Simulation summary

- SiO2 on Si(110), Si atom (bonded to 1 O at 1.61 Å and 3 Si at 2.33 Å; bonded to the added O; 6.4 Å into the Si from the interface) at interstitial O (charge 0; 7.9 Å into the Si from the interface) in a stack: HSE06 ΔSCF (remark: atoms' shifts narrowly missed their lab check; one small model of the interface; the frozen core made Si's shifts 12% too large in test molecules) change in the same atom's Si 2p binding energy on introducing the defect 0.57 eV